Calculated properties

InGa2AlSb4 [Pmm2, no. 25], -2.4% (001) biaxial strain / DFT-r2SCAN / volume: 29.7 Å³/atom
HfZrO4 [P2_1/c, no. 14] / vdW-DF-cx (remark: doubtful: it includes the strain energy of another functional's geometry) / energy relative to the R-3m structure: 16.82 meV/atom
SnGe [C2/m], +4.5% biaxial strain in the (010) plane, other dimensions held / rSCAN / density of states within about 0.2 eV of the Fermi level: 0.451 states/eV per atom
Ga6InAlN8 [P-42m] / HSE06@PBE / calculated smallest direct gap: 2.770 eV
CsMgCl3 [R-3m, no. 166] / DFT-PBEsol / electron effective mass: 0.40 m_e
SnTiSe4 [P-3m1, no. 164] / PBE+D3(BJ) / volume: 23.2 Å³/atom
BaCrSb2 [I4/mmm, no. 139] / DFT-PBEsol (remark: not the ground state) / density of states within about 0.2 eV of the Fermi level: 0.531 states/eV per atom / spin polarisation near the Fermi level: 70.92 % / largest spin moment on one atom: 3.619 μB
Sn3GeSi2N8 [Pm, no. 6], +0.75% uniaxial deformation along [010] / DFT-PBE / volume: 13.9 Å³/atom